Simulation summary

the reaction Ru(PhEt)(chd)* → Ru(chd)* + PhEt* on Ru(0001) precovered with 10.1 H per nm² (1.59 nm² cell, PhEt: ethylbenzene, chd: 1,3-cyclohexadiene) was studied in harmonic transition-state theory on RPBE//rev-vdW-DF2 (remark: the search may have missed a lower arrangement of the layer; the path may rise further; only an estimate, as no saddle converged; may be too fast, as any rise to the separated fragments isn't counted; the reactant is unbound in this method, so this means little), where its log10 of the forward rate constant in s⁻¹ (200 °C) equals -2.8, its log10 of the forward rate constant in s⁻¹ (300 °C) equals -0.1 and its log10 of the forward rate constant in s⁻¹ (400 °C) equals 1.8.
Within harmonic transition-state theory on r2SCAN+rVV10//rev-vdW-DF2, the reaction Mo(C6H6)(CO)3* → Mo(cyclo[CCHCHCHCHCH])(CO)3* + H* on Mo(110) precovered with 11.4 O per nm² (1.75 nm² cell) (remark: the same calculation in rev-vdW-DF2 missed its lab check on clean surfaces' barriers; the layer rearranges into a higher form than its reference, and a lower one may exist; the layer has a lower arrangement that the search missed) is found to have a log10 of the forward rate constant in s⁻¹ (200 °C) of -6.4, a log10 of the forward rate constant in s⁻¹ (300 °C) of -2.9 and a log10 of the forward rate constant in s⁻¹ (400 °C) of -0.5.